crystal, space group, functional, result, experimental value
Al₁₀BeO₁₆, "R3m, No. 160", r²SCAN, density 3.68 g/cm³; energy above competing phases 53 meV/atom; cohesive energy 6.39 eV/atom, -
Au₃MnMg₂Sb₃, "Imm2, No. 44", r²SCAN, density 8.71 g/cm³; energy above competing phases 13 meV/atom; cohesive energy 3.11 eV/atom; states at Fermi level 0.11 per eV per atom, -
CaFe2Co2, I4/mmm, r²SCAN, density 5.64 g/cm³; energy above competing phases 423 meV/atom; cohesive energy 3.92 eV/atom; states at Fermi level 0.42 per eV per atom, -
N₂H₈PbBiTe₂F₃, "R3m, No. 160", optB86b-vdW, density 4.77 g/cm³; energy above competing phases 41 meV/atom, -
PaAsTe, "P4/nmm, No. 129", r2SCAN+D4, density 9.35 g/cm³; states at Fermi level 0.732 per eV per atom, -
SnO, P212121, r²SCAN, density 5.69 g/cm³; energy above competing phases 111 meV/atom; cohesive energy 4.34 eV/atom, "SnO (P4/nmm): cohesive energy = 833 kJ/mol (heats of formation); SnO (tetragonal, PbO (red) type, P4/nmm): density = 6.4 g/cm³ (X-ray)"
Ti₃MgN₄, "Pm-3m, No. 221", r²SCAN, density 4.91 g/cm³; energy above competing phases 6 meV/atom; cohesive energy 6.13 eV/atom; states at Fermi level 0.24 per eV per atom, -
CoZn, Pmma, r²SCAN, density 8.60 g/cm³; cohesive energy 3.07 eV/atom; states at Fermi level 0.672 per eV per atom, -
Ag2PdO3, Cm, r²SCAN, density 7.66 g/cm³; energy above competing phases 28 meV/atom; cohesive energy 3.36 eV/atom, -
GaAlB₂O₆, "R-3, No. 148", r²SCAN, density 4.32 g/cm³; energy above competing phases -1 meV/atom; cohesive energy 6.24 eV/atom, -
CaSb2S4, Pnma, r2SCAN+rVV10, density 3.90 g/cm³; energy above competing phases 37 meV/atom; cohesive energy 3.77 eV/atom, -
BaBe11As2P6, I-4m2, r2SCAN+rVV10, density 3.25 g/cm³; cohesive energy 4.04 eV/atom; states at Fermi level 0.005 per eV per atom, -
Sr5CaO6, C2/m, r²SCAN, density 4.79 g/cm³; energy above competing phases 17 meV/atom; cohesive energy 5.33 eV/atom, -
KY2AgO4, P-3m1, r²SCAN, density 4.97 g/cm³; energy above competing phases 5 meV/atom; cohesive energy 5.66 eV/atom, -
TcKO₃, "Pm-3m, No. 221", r2SCAN+rVV10, density 5.28 g/cm³; energy above competing phases -34 meV/atom; cohesive energy 5.08 eV/atom; states at Fermi level 0.28 per eV per atom, -
SiO₂, "P-42₁m, No. 113", r²SCAN, density 1.70 g/cm³; energy above competing phases 35 meV/atom; cohesive energy 6.44 eV/atom, "SiO2 (amorphous, fused quartz fiber): density = 2.2 g/cm³; SiO2 (phase not stated): cohesive energy = 1864.9 kJ/mol (298 K)"
CuAgO₂, "I4₁/a, No. 88", r2SCAN+U, density 7.26 g/cm³; energy above competing phases 53 meV/atom, -
Al₁₁Cu₅Li₁₆, "P-4m2, No. 115", r²SCAN, density 2.62 g/cm³; energy above competing phases 14 meV/atom; cohesive energy 2.83 eV/atom; states at Fermi level 0.25 per eV per atom, -
Al₂PtLi, "Fm-3m, No. 225", GGA-PBEsol, density 7.73 g/cm³; states at Fermi level 0.24 per eV per atom, -
Pb₅SeS₄, "I4/m, No. 87", r²SCAN, density 7.58 g/cm³; energy above competing phases 5 meV/atom; cohesive energy 3.51 eV/atom, -
VS₂, "I-4m2, No. 119", r²SCAN, density 3.49 g/cm³; energy above competing phases 63 meV/atom; cohesive energy 4.51 eV/atom; states at Fermi level 0.37 per eV per atom, -
GaSn2Bi, I-42d, r2SCAN+rVV10, density 6.42 g/cm³; energy above competing phases 52 meV/atom; cohesive energy 3.05 eV/atom; states at Fermi level 0.08 per eV per atom, -
GeO₂, "C2/c, No. 15", r²SCAN, density 4.41 g/cm³; cohesive energy 4.92 eV/atom, "GeO2 (phase not stated): density = 4.228 g/cm³ (298 K); GeO2 (tetragonal, P42/mnm): cohesive energy = 4.9919 eV per atom (0 K)"
As₂TeO₈, "P4₁, No. 76", r2SCAN+rVV10, density 5.13 g/cm³; energy above competing phases 37 meV/atom; cohesive energy 3.99 eV/atom, -